Simulation summary

DFT-PBEsol gives NbCrCSi (space group #160) a volume of 12 Å³/atom.
PET-OMat-S (machine-learned potential) predicts that GeSi4C5 (space group #82) has a volume of 11 Å³/atom.
r2SCAN+D3(BJ) predicts that Mo2W2S7Se (space group #6) (ε_biax = -2.4% in the (001) plane) has a volume of 18 Å³/atom.
DFT-PBE gives Mn4CaCsAs4 (space group #123) a volume of 22 Å³/atom.